CCCO(ads) on Rh(100)
functional: r²SCAN+rVV10//rev-vdW-DF2
remark: the same calculation in rev-vdW-DF2 missed its lab check
formation energy (against CH4(g), H2O(g) and H2(g)): 4.53 eV

a Si vacancy near the interface of SiO2 on 4H-SiC(11-20), 0.7 Å into the 4H-SiC from interface 1, at a site bonded to 3 C + 1 O, Fermi level at the VBM of 4H-SiC, against Si
functional: HSE
remark: one site in one model; the defect moves or rebonds away from this site; includes a wider rearrangement of the stack; its rebonding leaves an atom further out short of a bond; not checked against measurements
formation energy (charge -1): 8.43 eV

COOH adsorbed on Ru(0001) with an O precoverage of 5.9 nm⁻², 1.02 nm² cell
functional: r²SCAN+rVV10//rev-vdW-DF2
remark: the same calculation in rev-vdW-DF2 missed its lab check on clean surfaces
formation energy (against H2O(g), CH4(g) and H2(g)): 1.31 eV
change in adsorption energy from the clean surface (positive if weaker): 0.21 eV

CCHCHCHCC adsorbed on Al/Ru-terminated RuAl(110)
functional: r²SCAN+rVV10//rev-vdW-DF2
remark: the same calculation in rev-vdW-DF2 missed its lab check; the slab's lower magnetic state isn't used
formation energy (against CH4(g) and H2(g)): 7.22 eV

Al(acac)I adsorbed on Al/Cu-terminated θ-CuAl2(101), acac: acetylacetonate
functional: rev-vdW-DF2
remark: this method missed its lab check
formation energy (against Al(s), CH4(g), H2O(g), HI(g) and H2(g)): 1.16 eV

one added water molecule, intact or split into two hydroxyls, in amorphous Ga-Zn oxide (Ga:Zn = 5:1), at a site beside a void where it rests at charge 0 as a whole molecule, with O bonded to Ga at 2.14 Å, Fermi level at the conduction band minimum, against water vapour
functional: HSE06 (relaxed in HSE06)
remark: a learned potential made the glass; not checked against measurements, and a related check on crystals missed; without dispersion; one site in one model
formation energy (charge 0): -0.10 eV

near-interfacial V_Si center in a Si3N4-on-Si(111) stack, 1.7 Å into the Si from interface 1, at a site bonded to 4 Si, Fermi level at the VBM of Si, against Si
functional: HSE
remark: one site in one model; the defect moves or rebonds away from this site; not checked against measurements
formation energy (charge +2): 2.55 eV
formation energy (charge +1): 2.68 eV
formation energy (charge 0): 2.07 eV

AlH(CH3) on Al/Rh-terminated RhAl(110) with 7.9 preadsorbed CH3 per nm², 1.01 nm² cell
functional: optB88-vdW//rev-vdW-DF2
remark: the same calculation in rev-vdW-DF2 missed its lab check on clean surfaces; the surface itself rearranges; the layer rearranges into a higher form than its reference, and a lower one may exist
formation energy (against Al(s) and CH4(g)): -0.07 eV

interstitial O in the near-interface region of the Al2O3/GaN(0001) system, 3.8 Å into the amorphous Al2O3 from interface 1, the Ga face, (0001), of GaN against Al2O3, bonded to 2 Al + 1 Ga at charge 0, bonded to 2 Al + 1 Ga at charge -2, Fermi level at the VBM of GaN, against O2 molecules
functional: HSE
remark: one site in one model; includes a wider rearrangement of the stack; the defect moves or rebonds away from this site; not checked against measurements
formation energy (charge -2): 2.53 eV

interstitial H near the interface of Al2O3 on In-terminated InAs(001), 0.1 Å into the amorphous Al2O3 from interface 2, the lower cation-terminated (001) face of InAs against Al2O3, bonded to 1 O at charge +1, bonded to 1 O at charge -1, Fermi level at the VBM of InAs, against H2 molecules
functional: HISS
remark: one site in one model; includes a wider rearrangement of the stack; an unsure charge correction; not checked against measurements
formation energy (charge +1): -1.37 eV

V_As near the In0.5Ga0.5As/InP(001) interface, with the In0.5Ga0.5As pseudomorphic, 9.6 Å into the In0.5Ga0.5As from interface 2, at a site bonded to 2 Ga + 2 In, Fermi level at the VBM of In0.5Ga0.5As, against grey As
functional: r²SCAN
remark: one site in one model; not checked against measurements
formation energy (charge +3): 3.28 eV
formation energy (charge +1): 2.28 eV
formation energy (charge 0): 2.79 eV
formation energy (charge -2): 4.10 eV

near-interfacial V_Si center in a Si2N2O-on-Si(001) stack, 9.0 Å into the Si from interface 2, at a site bonded to 4 Si, Fermi level at the VBM of Si, against Si
functional: HSE
remark: one site in one model; a broken-symmetry spin state; not checked against measurements
formation energy (charge 0): 4.09 eV

SiI3 adsorbed on Ni/Si-terminated NiSi(010) (axes b < a < c)
functional: rev-vdW-DF2
remark: this method missed its lab check; an adsorbate has partly split; some starts fell apart, so it may be short-lived
formation energy (against HI(g), SiH4(g) and H2(g)): -4.08 eV

near-interfacial H_i defect in an a-HfO2/a-In2O3 stack, 0.9 Å into the amorphous In2O3 from interface 1, bonded to 1 O at charge +1, bonded to 2 In at charge -1, Fermi level at the VBM of amorphous In2O3, against H2 molecules
functional: r²SCAN
remark: one site in one model; not checked against measurements
formation energy (charge +1): -2.53 eV

interstitial H in the near-interface region of the Al2O3/In0.5Ga0.5As(110) system, 6.0 Å into the amorphous Al2O3 from interface 2, the lower (110) face of In0.5Ga0.5As against Al2O3, bonded to 1 O at charge +1, bonded to 2 Al at charge -1, Fermi level at the VBM of In0.5Ga0.5As, against H2 molecules
functional: HSE
remark: one site in one model; not checked against measurements
formation energy (charge +1): 0.12 eV

SiH3SiH2 adsorbed on Ir(211) with an F precoverage of 12.8 nm⁻², 1.09 nm² cell
functional: rev-vdW-DF2
remark: this method missed its lab check on clean surfaces; the layer rearranges into a higher form than its reference, and a lower one may exist; an adsorbate has partly split; an adsorbed state may be short-lived
formation energy (against SiH4(g) and H2(g)): -1.87 eV